crystal  symmetry  system  functional  mean atomic volume [Å^3/atom]
monoclinic Pt2PbSrBa2O6  Cm, #8  (010) biaxial strain, ε = +0.8%  r2SCAN meta-GGA  16.8